Simulation summary

transition-state theory on optB88-vdW//r²SCAN+rVV10 run on amorphous HfO2 surface bearing 6.7 OH groups per nm², reaction O-H* + AlMe3 → O-AlMe2* + CH4 (AlMe3 = trimethylaluminium), 1.19 nm² cell, gas at 10 Pa (remark: r2SCAN+rVV10 missed its lab check on sticking probabilities; one patch of a glass that a learned potential made) finished: log10 of the site-normalised net rate (s⁻¹) at 150 °C, parallel reactions not considered = 4.5, log10 of the site-normalised net rate (s⁻¹) at 250 °C, parallel reactions not considered = 4.4, log10 of the site-normalised net rate (s⁻¹) at 350 °C, parallel reactions not considered = 4.4, log10 of the site-normalised net rate (s⁻¹) at 450 °C, parallel reactions not considered = 4.4
transition-state theory on r²SCAN+rVV10 run on amorphous InGaZnO4 with 6.9 OH per nm², reaction O-H* + Ru(tmm)(CO)3 → O-Ru(CO)3(tmm·H)* (Ru(tmm)(CO)3 = tricarbonyl(trimethylenemethane)ruthenium) at a full inhibitor layer of (dimethylamino)trimethylsilane (bound by SiMe3(NMe2) + H* → SiC3H9* + C2H7N; 3.4 per nm²), 1.16 nm² cell, gas at 10 Pa (remark: not checked against measurements; a surface atom is drawn up, over an unknown barrier; from a constrained structure, not a true saddle; one patch of a glass that a learned potential made; the final products' energy is unknown; the slab has a lower form; with estimated vibrations) finished: log10 of the site-normalised net rate (s⁻¹) at 150 °C, parallel reactions not considered = -36.2, log10 of the site-normalised net rate (s⁻¹) at 250 °C, parallel reactions not considered = -29.4, log10 of the site-normalised net rate (s⁻¹) at 350 °C, parallel reactions not considered = -24.8
transition-state theory on HSE06-D3(BJ)//r²SCAN+rVV10 run on H-terminated Si(110) (one H per top-layer Si atom), reaction PCl3 → PCl2* + Cl* (opening one of the surface's Si-Si bonds), 1.25 nm² cell, gas at 10 Pa (remark: r2SCAN+rVV10 missed its lab check on sticking probabilities; the product can fall back, so it assumes a further step that takes 1 s; with estimated vibrations) finished: log10 of the site-normalised net rate (s⁻¹) at 150 °C, parallel reactions not considered = -25.2, log10 of the site-normalised net rate (s⁻¹) at 250 °C, parallel reactions not considered = -20.3, log10 of the site-normalised net rate (s⁻¹) at 350 °C, parallel reactions not considered = -17.0, log10 of the site-normalised net rate (s⁻¹) at 450 °C, parallel reactions not considered = -14.6
transition-state theory on rev-vdW-DF2//r²SCAN+rVV10 run on clean Cu(111), reaction HfCp(NMe2)3 → Hf(C5H5)(NMe2)2* + NMe2* (HfCp(NMe2)3 = (cyclopentadienyl)tris(dimethylamido)hafnium) at a full inhibitor layer of butanethiol (bound by BuSH → C4H9S* + ½ H2; 6.1 per nm²), less one molecule per cell,, 1.48 nm² cell, gas at 10 Pa (remark: not checked against measurements; a surface atom is drawn up, over an unknown barrier; from a constrained structure, not a true saddle; its electronic state is in doubt; the final products' energy is unknown; with estimated vibrations) finished: log10 of the site-normalised net rate (s⁻¹) at 150 °C, parallel reactions not considered = -45.1, log10 of the site-normalised net rate (s⁻¹) at 250 °C, parallel reactions not considered = -37.5, log10 of the site-normalised net rate (s⁻¹) at 350 °C, parallel reactions not considered = -32.4
transition-state theory on r²SCAN+rVV10 run on amorphous SiO2 surface bearing 4.1 OH groups per nm², reaction OH* + imidazole → N2C3H3* + H2O, 1.45 nm² cell, gas at 10 Pa (remark: this method missed its lab check on sticking probabilities; one patch of a glass that a learned potential made; the adsorbed and transition states count from slightly different forms of the surface; the reference surface relaxed to a lower form; the slab has a lower form) finished: log10 of the site-normalised net rate (s⁻¹) at 150 °C, parallel reactions not considered = -12.3, log10 of the site-normalised net rate (s⁻¹) at 250 °C, parallel reactions not considered = -8.7, log10 of the site-normalised net rate (s⁻¹) at 350 °C, parallel reactions not considered = -7.5, log10 of the site-normalised net rate (s⁻¹) at 450 °C, parallel reactions not considered = -6.6
transition-state theory on optB88-vdW//r²SCAN+rVV10 run on clean (100)-oriented TiN surface, reaction [C4H10O3P]* + Mo(cht)(CO)3 → [C4H10O3P]Mo(cht)(CO)2* + CO (Mo(cht)(CO)3 = tricarbonyl(cycloheptatriene)molybdenum) at a full inhibitor layer of butylphosphonic acid (bound by BuPO3H2 → PC4H10O3* + ½ H2; 5.6 per nm²), less one molecule per cell,, 1.78 nm² cell, gas at 10 Pa (remark: not checked against measurements; a higher saddle may lie on the way; a spectator ligand has slipped on or left its metal; its electronic state is in doubt; with estimated vibrations) finished: log10 of the site-normalised net rate (s⁻¹) at 150 °C, parallel reactions not considered = -36.3, log10 of the site-normalised net rate (s⁻¹) at 250 °C, parallel reactions not considered = -30.0, log10 of the site-normalised net rate (s⁻¹) at 350 °C, parallel reactions not considered = -25.7
transition-state theory on rev-vdW-DF2//r²SCAN+rVV10 run on H-terminated Si0.5Ge0.5(100)-(2×1) (one H per dimer atom), reaction Ge-H* + SiMe3(NMe2) → Ge-SiMe3* + HNMe2 (SiMe3(NMe2) = (dimethylamino)trimethylsilane), 1.22 nm² cell, gas at 10 Pa (remark: this method missed its lab check on sticking probabilities; one random arrangement of the alloy) finished: log10 of the site-normalised net rate (s⁻¹) at 150 °C, parallel reactions not considered = -8.8, log10 of the site-normalised net rate (s⁻¹) at 250 °C, parallel reactions not considered = -7.4, log10 of the site-normalised net rate (s⁻¹) at 350 °C, parallel reactions not considered = -6.5, log10 of the site-normalised net rate (s⁻¹) at 450 °C, parallel reactions not considered = -5.8
transition-state theory on ωB97M-V//r²SCAN+rVV10 run on β-Si3N4(0001) with 6.0 OH/nm² and 6.0 NH/nm², reaction O-H* + RuCpEt(CO)2 → O-RuEt(CO)2* + CpH (RuCpEt(CO)2 = dicarbonyl(cyclopentadienyl)(ethyl)ruthenium), 1.50 nm² cell, gas at 10 Pa (remark: r2SCAN+rVV10 missed its lab check on sticking probabilities; the slab has a lower form; with estimated vibrations) finished: log10 of the site-normalised net rate (s⁻¹) at 150 °C, parallel reactions not considered = -16.0, log10 of the site-normalised net rate (s⁻¹) at 250 °C, parallel reactions not considered = -12.9, log10 of the site-normalised net rate (s⁻¹) at 350 °C, parallel reactions not considered = -10.9, log10 of the site-normalised net rate (s⁻¹) at 450 °C, parallel reactions not considered = -9.5
transition-state theory on r²SCAN+rVV10 run on clean (001) surface of C54-TiSi2, reaction MoCl5 → MoCl4* + Cl* at a full inhibitor layer of trimethoxy(propyl)silane (bound by Si(nPr)(OMe)3 → SiC5H13O2* + CH3O*; 1.3 per nm²), less one molecule per cell,, 1.57 nm² cell, gas at 10 Pa (remark: not checked against measurements; from a constrained structure, not a true saddle; the product can fall back, so it assumes a further step that takes 1 s; the slab has a lower form; with estimated vibrations) finished: log10 of the site-normalised net rate (s⁻¹) at 250 °C, parallel reactions not considered = 2.6, log10 of the site-normalised net rate (s⁻¹) at 400 °C, parallel reactions not considered = 2.4, log10 of the site-normalised net rate (s⁻¹) at 550 °C, parallel reactions not considered = 2.3
transition-state theory on optB88-vdW//r²SCAN+rVV10 run on amorphous Ta2O5 surface bearing 4.7 OH groups per nm², reaction [C4H9S]* + Ru(tmm)(CO)3 → [C4H9S]Ru(tmm)(CO)2* + CO (Ru(tmm)(CO)3 = tricarbonyl(trimethylenemethane)ruthenium) at a full inhibitor layer of butanethiol (bound by BuSH + OH* → C4H9S* + H2O; 3.1 per nm²), less one molecule per cell,, 1.27 nm² cell, gas at 10 Pa (remark: not checked against measurements; an unconfirmed saddle; one patch of a glass that a learned potential made; the slab has a lower form; with estimated vibrations) finished: log10 of the site-normalised net rate (s⁻¹) at 150 °C, parallel reactions not considered = -10.9, log10 of the site-normalised net rate (s⁻¹) at 250 °C, parallel reactions not considered = -8.7, log10 of the site-normalised net rate (s⁻¹) at 350 °C, parallel reactions not considered = -7.5
transition-state theory on rev-vdW-DF2//r²SCAN+rVV10 run on clean W(110), reaction HfCp(NMe2)3 → C11H22HfN3* + H* (by C-H scission; HfCp(NMe2)3 = (cyclopentadienyl)tris(dimethylamido)hafnium) at a full inhibitor layer of methanethiol (bound by MeSH → CH3S* + ½ H2; 8.1 per nm²), 1.48 nm² cell, gas at 10 Pa (remark: not checked against measurements; a product has no bond to the surface, and might desorb; with estimated vibrations) finished: log10 of the site-normalised net rate (s⁻¹) at 150 °C, parallel reactions not considered = -41.1, log10 of the site-normalised net rate (s⁻¹) at 250 °C, parallel reactions not considered = -34.6, log10 of the site-normalised net rate (s⁻¹) at 350 °C, parallel reactions not considered = -30.2
transition-state theory on optB88-vdW//r²SCAN+rVV10 run on amorphous Al2O3 surface bearing 7.2 OH groups per nm², reaction [C2H3O2]* + Ru(tmm)(CO)3 → [C2H3O2]Ru(tmm)(CO)2* + CO (Ru(tmm)(CO)3 = tricarbonyl(trimethylenemethane)ruthenium) at a full inhibitor layer of acetic acid (bound by AcOH + OH* → C2H3O2* + H2O; 5.4 per nm²), 1.11 nm² cell, gas at 10 Pa (remark: not checked against measurements; an unconfirmed saddle; one patch of a glass that a learned potential made; the reference layer relaxed to a lower form; the slab has a lower form; with estimated vibrations) finished: log10 of the site-normalised net rate (s⁻¹) at 150 °C, parallel reactions not considered = -13.7, log10 of the site-normalised net rate (s⁻¹) at 250 °C, parallel reactions not considered = -11.4, log10 of the site-normalised net rate (s⁻¹) at 350 °C, parallel reactions not considered = -9.9
transition-state theory on r²SCAN+rVV10 run on clean Mo(110), reaction [C4H9S]* + Ru(tmm)(CO)3 → [C4H9S]Ru(tmm)(CO)2* + CO (Ru(tmm)(CO)3 = tricarbonyl(trimethylenemethane)ruthenium) at a full inhibitor layer of butanethiol (bound by BuSH → C4H9S* + ½ H2; 5.9 per nm²), less one molecule per cell,, 1.54 nm² cell, gas at 10 Pa (remark: not checked against measurements; from a constrained structure, not a true saddle; the separated products may be too high; the top may be a constrained point on the way into the layer; with estimated vibrations) finished: log10 of the site-normalised net rate (s⁻¹) at 150 °C, parallel reactions not considered = -18.8, log10 of the site-normalised net rate (s⁻¹) at 250 °C, parallel reactions not considered = -15.7, log10 of the site-normalised net rate (s⁻¹) at 350 °C, parallel reactions not considered = -13.6
transition-state theory on optB88-vdW//r²SCAN+rVV10 run on clean Ru(0001), reaction [C2H5O]* + Ru(tmm)(CO)3 → [C2H5O]Ru(tmm)(CO)2* + CO (Ru(tmm)(CO)3 = tricarbonyl(trimethylenemethane)ruthenium) at a full inhibitor layer of ethanol (bound by EtOH → C2H5O* + ½ H2; 5.7 per nm²), 1.57 nm² cell, gas at 10 Pa (remark: not checked against measurements; from a constrained structure, not a true saddle; the final products' energy is unknown; with estimated vibrations) finished: log10 of the site-normalised net rate (s⁻¹) at 150 °C, parallel reactions not considered = -39.8, log10 of the site-normalised net rate (s⁻¹) at 250 °C, parallel reactions not considered = -32.4, log10 of the site-normalised net rate (s⁻¹) at 350 °C, parallel reactions not considered = -27.4
transition-state theory on HSE06-D3(BJ)//r²SCAN+rVV10 run on amorphous TiO2 (4.1 OH/nm²) after the reaction O-H* + Ru(PhEt)(Et-chd) → O-Ru(PhEt)(Et-chd·H)*, reaction Ru(PhEt)(Et-chd·H)* + H2 → RuH(PhEt)(Et-chd·H)* + H* (with that H on an atom that held the fragment), 1.46 nm² cell, gas at 10 Pa (remark: not checked against measurements; a by-product's leaving isn't counted; a lower path may exist; a product has no bond to the surface, and might desorb; one patch of a glass that a learned potential made; other bonds change too; the precursor's own reaction is doubtful; the product can fall back, so it assumes a further step that takes 1 s; with estimated vibrations) finished: log10 of the site-normalised net rate (s⁻¹) at 150 °C, parallel reactions not considered = -9.2, log10 of the site-normalised net rate (s⁻¹) at 250 °C, parallel reactions not considered = -7.5, log10 of the site-normalised net rate (s⁻¹) at 350 °C, parallel reactions not considered = -7.9, log10 of the site-normalised net rate (s⁻¹) at 450 °C, parallel reactions not considered = -8.2
transition-state theory on optB88-vdW//r²SCAN+rVV10 run on clean Pt(111), reaction aniline → NHPh* + H* (by N-H scission), 1.07 nm² cell, gas at 10 Pa (remark: r2SCAN+rVV10 missed its lab check on sticking probabilities; assumes that the H is carried off; its electronic state is in doubt) finished: log10 of the site-normalised net rate (s⁻¹) at 150 °C, parallel reactions not considered = 1.2, log10 of the site-normalised net rate (s⁻¹) at 250 °C, parallel reactions not considered = 3.3, log10 of the site-normalised net rate (s⁻¹) at 350 °C, parallel reactions not considered = 4.2, log10 of the site-normalised net rate (s⁻¹) at 450 °C, parallel reactions not considered = 3.9